Simulation summary

With LDA, we obtain for a (112̄0)-oriented Ir₃Si₂ surface (P3̄m1, trigonal) a surface energy of 2.56 J/m2.

With r²SCAN, we obtain for a (221)-oriented Sc₂Zn₂In surface (P4/mbm, tetragonal) a surface energy of 1.40 J/m2.

With r²SCAN, we obtain for a (0001)-oriented ScIn₃S₆ surface (R3, rhombohedral) a surface energy of 0.27 J/m2.

With r²SCAN, we obtain for a (111)-oriented Ta₄Nb₄Ru surface (C2/m, monoclinic) a surface energy of 2.79 J/m2.

With r²SCAN, we obtain for a (201̄)-oriented Ag₂HgGeTe₂S₂ surface (C2, monoclinic) a surface energy of 0.29 J/m2.

Calculations on a (100)-oriented sulvanite-type Cu₃NbS₄ surface with r²SCAN (remark: may be polar) yield a surface energy of 0.70 J/m2.

Calculations on a (010)-oriented Ag₂NiGeO₄ surface (P2/m, monoclinic) with r2SCAN+U yield a surface energy of 0.97 J/m2.

Calculations on a (211)-oriented ordered Ba₀.₇₅Sr₀.₂₅TiO₃ surface (I4mm, tetragonal) with r²SCAN (remark: may be polar) yield a surface energy of 2.02 J/m2.

Calculations on a (101)-oriented ZrIn surface (P4/mmm, tetragonal) with r²SCAN yield a surface energy of 1.34 J/m2.

Calculations on a (111̄)-oriented Ni₈Si₂P surface (C2/m, monoclinic) (spin polarisation off) with r²SCAN yield a surface energy of 2.10 J/m2.

With r²SCAN, we obtain for a (102̄)-oriented ordered Hf₁.₅Zr₀.₅N surface (Pm, monoclinic) a surface energy of 2.06 J/m2.

Calculations on a (0001)-oriented Y₇Pt₃ surface (P6₃mc, hexagonal) with r²SCAN yield a surface energy of 1.07 J/m2.

With r²SCAN, we obtain for a (010)-oriented SrLaNiRuO₆ surface (Pc, monoclinic) a surface energy of 1.33 J/m2.

With r2SCAN+rVV10, we obtain for the (311) surface of BaAu2Bi4 (P42/mnm) a surface energy of 0.55 J/m2.

With LDA, we obtain for a (100)-oriented Nb₃N surface (Pnma, orthorhombic) a surface energy of 2.72 J/m2.

Calculations on the (101) surface of VWAsP (Pmn21) with r2SCAN+rVV10 yield a surface energy of 1.87 J/m2.

Calculations on a (112̄)-oriented Pb₇HgTi₁₂O₃₂ surface (Cm, monoclinic) with r2SCAN+rVV10 yield a surface energy of 0.67 J/m2.

With r2SCAN+rVV10, we obtain for a (011)-oriented Rb₂Te₃ surface (Pnma, orthorhombic) a surface energy of 0.23 J/m2.

With r²SCAN, we obtain for a (110)-oriented Cd₂Sb₂O₇ surface (Fd3̄m, cubic) a surface energy of 1.65 J/m2.

Calculations on a (001)-oriented V₆O₁₃ surface (C2/m, monoclinic) with r2SCAN+U+rVV10 yield a surface energy of 0.61 J/m2.

Calculations on the (010) surface of Pd9Si2 (Pnma) with r²SCAN yield a surface energy of 1.50 J/m2.

Calculations on the (010) surface of La2GaTe (Cmcm) with r²SCAN yield a surface energy of 0.32 J/m2.

Calculations on a (112)-oriented Mg₁₆OTe₈S₇ surface (I4̄, tetragonal) with r²SCAN yield a surface energy of 0.65 J/m2.

Calculations on a (100)-oriented CaB₄ surface (P4/mbm, tetragonal) with LDA yield a surface energy of 2.39 J/m2.